Calculations on Cu₃Ga₂Sr (Cmcm, #63) with r2SCAN yield a 400–700 nm absorption cross section per volume of a sphere in water in the small-particle limit of 21 μm²/μm³ and a 700–1350 nm absorption cross section per volume of a sphere in water in the small-particle limit of 4.9 μm²/μm³.
Calculations on RhTbZn (Pnma, #62) with r2SCAN yield a 400–700 nm absorption cross section per volume of a sphere in water in the small-particle limit of 14 μm²/μm³ and a 700–1350 nm absorption cross section per volume of a sphere in water in the small-particle limit of 5.3 μm²/μm³.
Calculations on NiPt₂Sn (P4/mmm, #123) with r2SCAN yield a 400–700 nm absorption cross section per volume of a sphere in water in the small-particle limit of 13 μm²/μm³ and a 700–1350 nm absorption cross section per volume of a sphere in water in the small-particle limit of 2.4 μm²/μm³.
Calculations on CaY3Pd12 (P4/mmm) with r2SCAN yield a 400–700 nm absorption cross section per volume of a sphere in water in the small-particle limit of 9.8 μm²/μm³ and a 700–1350 nm absorption cross section per volume of a sphere in water in the small-particle limit of 6.6 μm²/μm³.
With r2SCAN, we obtain for ordered Sn₀.₂₅Ge₀.₇₅ (P4̄m2, #115) a 400–700 nm absorption cross section per volume of a sphere in water in the small-particle limit of 7.3 μm²/μm³ and a 700–1350 nm absorption cross section per volume of a sphere in water in the small-particle limit of 2.4 μm²/μm³.
Calculations on AuLi₆Sn (R3̄m, #166) with r2SCAN yield a 400–700 nm absorption cross section per volume of a sphere in water in the small-particle limit of 32 μm²/μm³ and a 700–1350 nm absorption cross section per volume of a sphere in water in the small-particle limit of 6.8 μm²/μm³.
Calculations on PdPt₆Zn₂ (C2/m, #12) with r2SCAN yield a 400–700 nm absorption cross section per volume of a sphere in water in the small-particle limit of 17 μm²/μm³ and a 700–1350 nm absorption cross section per volume of a sphere in water in the small-particle limit of 3.5 μm²/μm³.
Calculations on Mg4Pd5Sn4 (R3m) with r2SCAN yield a 400–700 nm absorption cross section per volume of a sphere in water in the small-particle limit of 37 μm²/μm³ and a 700–1350 nm absorption cross section per volume of a sphere in water in the small-particle limit of 2.1 μm²/μm³.
With r2SCAN, we obtain for HfNi₄Si₄Zr₂ (Immm, #71) a 400–700 nm absorption cross section per volume of a sphere in water in the small-particle limit of 13 μm²/μm³ and a 700–1350 nm absorption cross section per volume of a sphere in water in the small-particle limit of 4.4 μm²/μm³.
Calculations on MgOSc₂Y (P4/mmm, #123) with r2SCAN yield a 400–700 nm absorption cross section per volume of a sphere in water in the small-particle limit of 20 μm²/μm³ and a 700–1350 nm absorption cross section per volume of a sphere in water in the small-particle limit of 5.9 μm²/μm³.
Calculations on YCuBC (P4/nmm) with r2SCAN yield a 400–700 nm absorption cross section per volume of a sphere in water in the small-particle limit of 18 μm²/μm³ and a 700–1350 nm absorption cross section per volume of a sphere in water in the small-particle limit of 9.2 μm²/μm³.
With r2SCAN, we obtain for Ag₂AlCa₂ (C2/m, #12) a 400–700 nm absorption cross section per volume of a sphere in water in the small-particle limit of 31 μm²/μm³ and a 700–1350 nm absorption cross section per volume of a sphere in water in the small-particle limit of 4.7 μm²/μm³.
Calculations on BaCuGa₂Zn (I4̄m2, #119) with r2SCAN yield a 400–700 nm absorption cross section per volume of a sphere in water in the small-particle limit of 20 μm²/μm³ and a 700–1350 nm absorption cross section per volume of a sphere in water in the small-particle limit of 6.2 μm²/μm³.
With r2SCAN, we obtain for IrPtSr (Imma, #74) a 400–700 nm absorption cross section per volume of a sphere in water in the small-particle limit of 17 μm²/μm³ and a 700–1350 nm absorption cross section per volume of a sphere in water in the small-particle limit of 3.3 μm²/μm³.
Calculations on Cu₂Hf₃Rh (Cmmm, #65) with r2SCAN yield a 400–700 nm absorption cross section per volume of a sphere in water in the small-particle limit of 23 μm²/μm³ and a 700–1350 nm absorption cross section per volume of a sphere in water in the small-particle limit of 5.0 μm²/μm³.
Calculations on Au₂La₂Si₄YZn₂ (Immm, #71) with r2SCAN yield a 400–700 nm absorption cross section per volume of a sphere in water in the small-particle limit of 14 μm²/μm³ and a 700–1350 nm absorption cross section per volume of a sphere in water in the small-particle limit of 6.6 μm²/μm³.